GAM gives Zr4PdAg in P4/mmm an electronic density of states near the Fermi level (within about 0.4 eV) of 0.667 states/eV per atom.

LDA (VWN) predicts that Mn₂CoSn₃ in #65 (remark: doubtful: the result may owe much to the strain of another method's geometry) has an electronic density of states near the Fermi level (within about 0.2 eV) of 0.951 states/eV per atom, a degree of spin polarisation around EF of -36.80 % and a maximum local spin moment of 2.435 μ_B.

HSEsol+SOC gives AgY2 in P4/mmm a calculated energy gap of 0.00 eV.

AM05 gives W2Ti4C5Si in P3m1 (remark: doubtful: it includes the strain energy of another functional's geometry) a ΔEf of -0.24 eV atom⁻¹.

PET-OMAD-S (machine-learned potential) gives RuTi₂ in #139 a cell volume per atom of 14.8 Å³ per atom.

PET-OMAD-S (machine-learned potential) gives Ag₅Al in #123 (+0.75% uniaxial strain along [100]) a strain energy of 0.250 meV atom⁻¹ and a stress along the uniaxial loading direction (positive for tension) of 0.627 GPa.

GGA-PBEsol predicts that A-type lanthanum(III) oxide (+1.5% uniaxial strain along [1-100], other dimensions held) has a calculated energy gap of 3.71 eV. When unstrained La2O3 (P-3m1) is measured, the band gap is 5.7 eV.

optB88-vdW gives InSe (indium monoselenide) in #12 (-1.5% biaxial strain in the (100) plane) (remark: doubtful: it relaxed to a cell whose proportions differ from the given one's by over 8%) a cell volume per atom of 26.8 Å³ per atom.

PET-MAD-S 1.6 (machine-learned potential) predicts that Li₄Rh₄PbSi₃ in #107 has a Voigt–Reuss–Hill shear modulus of 34.98 GPa, a Young's modulus E in the Hill approximation of 88.73 GPa, an elastic stiffness coefficient c11 of 184.2 GPa, an elastic stiffness coefficient c12 of 10.33 GPa, an elastic stiffness coefficient c13 of 27.50 GPa and an elastic stiffness coefficient c33 of 94.46 GPa.

SevenNet-0 (machine-learned potential) gives CsKSbF₆ in #156 an elastic stiffness coefficient c44 of 3.00 GPa, a νH of 0.355, a vL (polycrystal) of 2.445 km s⁻¹, a polycrystalline shear wave velocity of 1.160 km s⁻¹ and a Debye characteristic temperature from elastic data of 145.1 K.

HSE gives BeCu₂Cl₄ in #121 (at 8 GPa) a calculated minimum vertical band gap of 4.302 eV.

PET-OMat-S (machine-learned potential) predicts that Mg3HgTe4 in P-43m (-1.5% uniaxial strain along [001]) (remark: without LO-TO splitting) has a highest optical phonon frequency at Γ of 257 cm⁻¹.